DFT results

CuAu-ordered Ga2AsP (P-4m2), point defect As(Ga), in the growth environment that most promotes this defect by r²SCAN with HSE06 band edges (remark: further charges may be stable) → formation energy with the Fermi level at midgap 1.69 eV
Al1 Ca3 P3 (Pnma), point defect V(Ca), 4c site at fractional coordinates (0.35, 0.25, 0.0), growth optimized for forming this defect by r²SCAN with HSE06 band edges → formation energy with the Fermi level at midgap 2.03 eV
Au1 O3 Sb1 (C2/m), point defect V(Sb), chemical potential limit: equilibrium with host decomposition phases by r²SCAN with HSE06 band edges (remark: further charges may be stable; The perfect crystal gains by a distortion that a defect or a carrier set off in another calculation, so it is probably unstable at 0 K, and these numbers are for the undistorted form) → formation energy with the Fermi level at midgap 5.06 eV
C1 La1 O1 (C2/m), point defect Cl(O), in the growth environment that most promotes this defect by r²SCAN with HSE06 band edges → formation energy with the Fermi level at midgap 0.76 eV
rutile tin(IV) oxide, point defect S(O), in the growth environment that most promotes this defect by r²SCAN with HSE06 band edges → formation energy with the Fermi level at midgap 2.45 eV
Ca2 O8 Ti3 (C2/m), point defect F(O), 8j site at (0.1, 0.22, 0.89), most favorable growth conditions for the defect by r²SCAN with HSE06 band edges (remark: further charges may be stable) → formation energy with the Fermi level at midgap -1.29 eV
Al1 Cl6 I1 (P21), point defect Ti(Al), chemical potential limit: equilibrium with host decomposition phases by r²SCAN+rVV10 with HSE06 band edges → formation energy with the Fermi level at midgap 1.40 eV
Cd3BeTe4 (I-42m), interstitial Te, in the growth that favours it most by r²SCAN+rVV10 with HSE06 band edges → formation energy with the Fermi level at midgap 1.80 eV
BaAgScS3 (Pnma), Sc on Ba's site, in the growth that favours it most by r²SCAN with HSE06 band edges (remark: further charges may be stable) → formation energy with the Fermi level at midgap 1.70 eV
MgCdTe2 (Pmc21), Mg vacancy, in the growth that favours it most by r²SCAN+rVV10 with HSE06 band edges (remark: further charges may be stable) → formation energy with the Fermi level at midgap 1.30 eV
As1 Ca4 O1 P1 (I4mm), point defect F(O), in the growth environment that most promotes this defect by r²SCAN with HSE06 band edges → formation energy with the Fermi level at midgap -0.21 eV
As1 Ba2 Li2 Sb1 (P-6m2), point defect Ba(Li), 1a site at x = 0, y = 0, z = 0, growth conditions giving the lowest defect formation energy by r²SCAN+rVV10 with HSE06 band edges → formation energy with the Fermi level at midgap 0.83 eV
Ag1 O2 Pt1 (P2/m), point defect Cl(O), chemical potentials from equilibrium with the decomposition products, lattice site 2n (0.41, 0.5, 0.77) by r²SCAN with HSE06 band edges → formation energy with the Fermi level at midgap 2.10 eV
Sr6CaZr(BO3)6 (R-3), Li on Sr's site, in the growth that favours it most by r²SCAN with HSE06 band edges (remark: further charges may be stable) → formation energy with the Fermi level at midgap 0.22 eV
K1 O2 Tl1 (R-3m), point defect Mg(Tl), in the growth environment that most promotes this defect by r²SCAN with HSE06 band edges (remark: further charges may be stable) → formation energy with the Fermi level at midgap 1.43 eV
beta-AgVO3 (Cm), Fe on V's site, site 2a at 0.42 0 0.64, in equilibrium with the phases into which the crystal would decompose by r²SCAN with HSE06 band edges (remark: further charges may be stable) → formation energy with the Fermi level at midgap 1.59 eV
Ag2 Hg1 S1 Sn1 Te3 (Cm), point defect F(Te), 2a site at x = 0.64, y = 0, z = 0.19, growth conditions giving the lowest defect formation energy by r²SCAN+rVV10 with HSE06 band edges → formation energy with the Fermi level at midgap 1.20 eV
B10 O21 Pb6 (P-1), point defect V(Pb), Wyckoff position 2i (0.34, 0.14, 0.7), at the chemical potential limit that most favours the defect by r²SCAN with HSE06 band edges (remark: further charges may be stable) → formation energy with the Fermi level at midgap 0.93 eV
LaSiBO5 (P31), P on Si's site, in the growth that favours it most by r²SCAN with HSE06 band edges → formation energy with the Fermi level at midgap 0.46 eV
Bi1 Ga1 Ir2 S6 (P21/m), point defect H(i), in the growth environment that most promotes this defect by r²SCAN with HSE06 band edges → formation energy with the Fermi level at midgap 1.54 eV
GeSi2O6 (C2/c), P on Si's site, in the growth that favours it most by r²SCAN with HSE06 band edges → formation energy with the Fermi level at midgap -0.02 eV
Ca1 O6 Te1 Ti1 (P312), point defect Tb(Ca), in the growth environment that most promotes this defect by r²SCAN with HSE06 band edges → formation energy with the Fermi level at midgap -0.58 eV
F2 O3 Sr2 Ti1 (P4/nmm), point defect Li(Sr), 2c site at fractional coordinates (0.25, 0.25, 0.4), growth optimized for forming this defect by r²SCAN with HSE06 band edges (remark: further charges may be stable) → formation energy with the Fermi level at midgap -0.62 eV
Cd4 S1 Se3 (Pmn21), point defect S(Cd), 2a site at x = 0, y = 0.83, z = 0.48, growth conditions giving the lowest defect formation energy by r²SCAN+rVV10 with HSE06 band edges (remark: further charges may be stable) → formation energy with the Fermi level at midgap 2.15 eV